r2SCAN ΔSCF on r2SCAN+rVV10 geometries run on clean (10-10) surface of AlN, O atom (bonded to C; one of 2 alike) of intact adsorbed Mo(CO)6, adsorbate coverage of 1.08 per nm² (remark: not checked against measurements; a bond of the surface opens) finished: core-level O 1s binding-energy shift relative to O bonded to C in gaseous hexacarbonylmolybdenum = -2.63 eV, initial-state part of the O 1s shift (relative to O bonded to C in gaseous hexacarbonylmolybdenum) = -1.40 eV, final-state (screening) part of the O 1s shift (relative to O bonded to C in gaseous hexacarbonylmolybdenum) = -1.23 eV
DFT (PBEsol) run on amorphous HfO2 surface model (OH coverage = 6.7 nm⁻²), band of the antisymmetric deformation of CH3 bonded to Si (6 modes per cell) at the reacting site after the step O-H* + SiMe3(NMe2) → O-SiMe3* + HNMe2, computational cell 1.2 nm² in area (remark: not checked against measurements; one small patch, and a learned potential made the glass; the product may have lower forms) finished: infrared band strength per cell for out-of-plane polarisation = 8.7 km/mol
PBEsol on r2SCAN+rVV10 geometries run on freestanding (011)-oriented ZrO2 thin film 8 cation layers thick, cut from the ferroelectric orthorhombic Pca2_1 phase, polar axis: c, cell: 1x2 (76 Å²), positive face: F⁻ added, negative face: F replaces O, 1 of each per cell (remark: not checked against measurements; includes the effect of the field from its faces' net charge; the bare film is only metastable; it may have no barrier to the lower form; only metastable) finished: formation energy per surface charge pair from the bare film and HF, with H2O as byproduct (negative values are favorable) = -4.214 eV
DFT (PBEsol) run on single titanium atom on the (110) face of vanadium finished: closest V separation at the diffusion saddle point (lowest-barrier hop) = 1.97 Å, adatom height at the transition state of the easiest hop, relative to the clean surface's outermost atom = 1.80 Å, q_Bader(TS), lowest-barrier hop = 0.40 e, absolute value of the Hirshfeld-projected spin moment on the adatom, easiest-hop TS = 0.00 μ_B
RPBE//r2SCAN+rVV10 run on fluorinated α-Al2O3(0001), θ(F) = 15.3 nm⁻², ligand transfer F* + B(CH3)3 → CH3* + BF(CH3)2, which hands CH3 to a top Al atom (originally bonded to 3 O and 3 F), periodic surface cell, 1.37 nm² in area (remark: r2SCAN+rVV10 missed its lab check on barriers; a surface atom is also pulled from its site; the product has a lower form) finished: maximum energy climb along the path through desorption, from any state to a later one = 2.40 eV
rev-vdW-DF2//r2SCAN+rVV10 run on bare GaAs(110) slab, etch step *AsH2 + *AsH → *As + AsH3(g) (AsH3 forming from AsH2 and a neighbouring AsH; once the site has reacted with 3 HCl), simulation box with 1.35 nm² in-plane area (remark: not checked against measurements; the initial surface may have a lower form; the product's form varies between like surfaces) finished: E(TS) − E(adsorbed products) = 0.53 eV
HISS run on anatase titanium(IV) oxide (I4_1/amd), Cr_Ti center, total magnetic moment 1 μB for q = +1 and 2 μB for q = 0 (remark: the host also self-traps holes; such barriers missed their lab check, and real ones can be far lower) finished: classical hole capture barrier at charge 0 from the configuration coordinate diagram = 0.00 eV, Marcus activation energy for hole capture by the defect in charge state 0 = 0.00 eV
DD-PBE0 on HSE06 geometries run on magnesium monoxide, Ti_Mg-B_Mg complex, charge -1, spin 1, about Cs symmetry, nucleus: Ti with 6 O at 2.08 to 2.28 Å and 1 B at 2.17 Å, part of the defect and with the most spin (remark: transition-metal guests' couplings missed their lab check; the orbital term is left out, and may be large) finished: ⁴⁷Ti anisotropic hyperfine coupling b (A∥ = a + 2b) = -5.82 MHz
DLPNO-CCSD(T)/CBS//B3LYP-D4 plus ωB97M-V/SMD solvation run on H3O⁺-mediated hydrolysis of the Si–O bond of Si(OH)2F-OH in water, explicit solvation by 3 further H2O, 1 mol dm⁻³ etchant, by an associative mechanism (remark: this method missed its lab check; probably too high, as the hydronium must stay beside the bond) finished: Gibbs energy of activation at 25 °C taken as the largest increase from the reactants or any preceding minimum = 68.2 kJ mol⁻¹, log10 of the reaction rate per bond in 1/s from the Eyring equation at 25 °C with 1 M etchant = 0.8
DFT (PBEsol) run on α-cristobalite SiO2(101) surface with 4.9 single silanol groups per nm², band of the Si-O stretch of OH bonded to Ir and Si (one mode per cell) at the reacting site after the step O-H* + Ir(EtCp)(cod) → O-Ir(cod)* + EtCpH (cod = 1,5-cyclooctadiene), computational cell 1.6 nm² in area (remark: such values missed their lab check in r2SCAN+rVV10; another conformer than in r2SCAN+rVV10; the product may have lower forms) finished: harmonic normal-mode frequency = 829 1/cm
r2SCAN+rVV10 run on Hf0.5Zr0.5O2 in the polar orthorhombic Pca2_1 structure with Al replacing 3.12% and Gd replacing 3.12% of the cations, charge-balanced by vacancies on 1.56% of the O sites, zero stress, one Hf15Zr15AlGdO63 SQS supercell, coherent switching path through the t-phase (remark: 4f levels left out) finished: transition-state cell volume normalized per cation site = 33.76 Å3, computed energy gap (at the transition state) = 4.38 eV
DFT (PBEsol) run on diffusion of the interstitial H along the coincidence interface of RuAl(110) with N-terminated TiN(111), periodic interface cell with 13:21 surface cells, 11.3° between the lattices, TiN strain 1.7% × -1.2% (remark: the same calculation in r2SCAN missed its lab check; an idealized interface) finished: E_m along [001] = 0.44 eV, E_m along [1-10] = 0.44 eV, migration barrier along the easiest direction, referenced to bulk = 0.26 eV, migration barrier in the easiest direction minus the bulk's, plus the segregation energy = 0.02 eV
r2SCAN+rVV10 run on BPSG dielectric containing three boron and two phosphorus atoms per 14 silicon atoms (represented by Si28B6P4O75), reaction Si-O + HCl → Si-Cl + H-O of one molecule with one Si-O bond, molecule alongside, prior to cleavage of one 1.61 Å bond chosen for its low-lying saddle point, between the attacked Si (bonded to 4 O) and the leaving O (bonded to 2 Si, angle at O 140°) (remark: the glass is a bond-switching model) finished: Si(attacked)–O(leaving) distance = 1.61 Å, separation between the Si under attack and the incoming molecule's Cl = 3.35 Å, internuclear distance r from the transferred H to the Cl of the attacking molecule = 1.31 Å, leaving O–transferred H separation = 3.05 Å
r2SCAN meta-GGA run on amorphous Ga2O3, Ga atom (bonded to 5 O; 2.97 Å from the defect) at interstitial H (charge -1; as a hydroxyl; nearest metals Ga at 2.4 Å, Ga at 2.4 Å, Ga at 2.5 Å, Ga at 3.0 Å and Ga at 3.2 Å) (remark: not checked against measurements; a learned potential made the glass; metals trap two of the electrons; without the cell's charged background, about 0.2 eV higher per unit of positive charge; with the core hole its sign may differ) finished: initial-state Ga 1s core-level binding energy shift relative to the Ga average in the defect-free film = 0.19 eV, initial-state ΔBE(Ga 1s) vs. the same atom without the defect = 0.15 eV
HSE06 on r2SCAN geometries run on a-GaZnO (Ga:Zn = 5:1), Ga atom (bonded to 5 O; 2.57 Å from the defect) at interstitial H (charge +1; as a hydroxyl; nearest metals Ga at 2.4 Å, Ga at 2.4 Å, Ga at 2.6 Å, Zn at 2.7 Å and Zn at 3.1 Å) (remark: such values missed their lab check; a learned potential made the glass) finished: ⁷¹Ga quadrupole coupling constant (C_Q) = 25.2 MHz
r2SCAN meta-GGA run on MoSi2 (I4/mmm), Rh on Si's site finished: Bader charge on Rh = -0.82 e, local magnetic moment on Rh = 0 μ_B, relaxation volume = 4.7 Å3, closest Rh-Si contact = 2.47 Å, closest Rh-Mo contact = 2.65 Å
RPBE run on bcc elemental iron (Im-3m), Re_Fe center (remark: this method missed its lab check) finished: isotropic elastic dipole (positive for lattice expansion) = 6.2 eV
r2SCAN on HSE06 geometries run on 3C-carborundum (F-43m), Mg_Si center, 3C polytype, charge +1, spin 3/2, about Td symmetry, nucleus: Mg with 4 C at 2.13 Å, part of the defect, 2.13 Å from the atom with the most spin (remark: the isotropic part lacks core polarization) finished: ²⁵Mg isotropic hyperfine coupling constant = 6.67 MHz, b(²⁵Mg) = (A∥ − a)/2 = 0.00 MHz
LC-ωPBE-D3(BJ)/SMD//B3LYP-D4 run on Si(OH)3-NHSiH3 + HF reaction in water (Si–N bond breaking, silicon nitride cluster model), explicit solvation by 2 further H2O, 1 mol dm⁻³ etchant, by an associative mechanism (remark: this method missed its lab check) finished: G(reactant complex) − G(separated reactants) at 25 °C = 21.9 kJ mol⁻¹, Gibbs free energy of the first transition state (Si-F bond formation) relative to the separated reactants at 25 °C = 58.7 kJ mol⁻¹, relative Gibbs energy of the intermediate adduct (25 °C, separated reactants taken as zero) = -10.2 kJ mol⁻¹, Gibbs energy at 25 °C of the second transition state, where the silicon–nitrogen bond breaks, referenced to infinitely separated reactants = 7.9 kJ mol⁻¹, Gibbs free energy of the product complex relative to the separated reactants at 25 °C = -28.3 kJ mol⁻¹
DFT (PBEsol) run on cubic ruthenium monoaluminide (Pm-3m), random distribution of Ge on the Al sublattice, concentration 50% on the aluminum sublattice, 25.0 per 100 sites overall finished: shortest Al–Al distance = 2.89 Å, smallest separation between any aluminum atom and its nearest germanium neighbour = 2.92 Å, smallest separation between any aluminum atom and its nearest ruthenium neighbour = 2.53 Å, shortest Ge–Ge distance = 2.98 Å, smallest separation between any germanium atom and its nearest ruthenium neighbour = 2.49 Å, shortest Ru–Ru distance = 2.86 Å
r2SCAN+rVV10 run on (111)-oriented polar orthorhombic ZrO2 (space group Pca2_1) between short-circuited (0001)-oriented ruthenium electrodes, 6 cation planes thick, hcp Ru strained to fit the film, abrupt single-domain model, polarization counted from cubic fluorite, with 1/2 F added for each outermost cation at its top interface, polarized toward the top interface, at the interface that the polarization points toward (remark: not checked against measurements; the film became distorted at an interface; the film reconstructed here) finished: areal density of Zr(film)–Ru(electrode) contacts = 24.1 per nm², length of the shortest contact between zirconium in the film and ruthenium in the electrode = 3.15 Å, average Zr–Ru contact length (Zr in the film, Ru in the electrode) = 3.52 Å
r2SCAN ΔSCF run on sandwich of non-crystalline HfO2 between TiN(111) slabs (oxygen content raised by 5.2 atoms per nm²), O atom (bonded to 3 Hf at 2.02 to 2.17 Å; 3.8 Å into the amorphous HfO2 from the electrode's outer plane) in a stack (remark: atoms' shifts narrowly missed their lab check; one small model of the interface; the stack has a lower, rebuilt form; the shift's zero is unsure by a few tenths of an eV) finished: O 1s core-electron binding energy shift (ΔCEBE), zeroed at the mean for amorphous HfO2 lying 3 to 5.5 Å from the metal = -0.25 eV
HSE06 hybrid DFT run on zinc-blende SiGe, Cd_Si center, an ordered alloy, charge 0, spin 1, about C3v symmetry, nucleus: Si with 4 Ge at 2.38 to 2.41 Å, 2.38 Å from the atom with the most spin, mean of 6 alike (remark: the ground state is unsure; probably depends on the cell's size) finished: net spin within the atom's Voronoi cell = 0.035 electrons, l = 1 component of the spin population in the atom's PAW sphere = 0.011 electrons, d-orbital spin population in the atom's PAW sphere = 0.003 electrons
LDA on r2SCAN+rVV10 geometries run on ferroelectric Pca2_1 ZrO2(001) film sandwiched between Ti-terminated TiN(111) electrodes under short-circuit conditions, 8 cation planes thick, rock-salt TiN strained to fit the film, abrupt single-domain model, polarization counted from cubic fluorite, with 1/2 O added for each outermost cation at its top interface (remark: not checked against measurements; a band edge is near the Fermi level in r2SCAN+rVV10, so carriers may spill into the film; electrons in the film probably pin an interface's barrier; such voltages were far off in lab checks, mostly with the wrong sign) finished: V_built-in (top-electrode minus bottom-electrode electron barrier, zero electric displacement) = -0.12 V